| Formula | System | Method | Remark | Stable charge across the gap of Ge [e] |
|---|---|---|---|---|
| dangling bond on a Ge atom back-bonded to three Ge atoms, with H added, near the interface between GeO2 and Ge(001) | Ge side of interface 2, d = 1.4 Å | HISS | one site in one model; shallow levels aren't counted; a lower structure may be missing | 0.00 |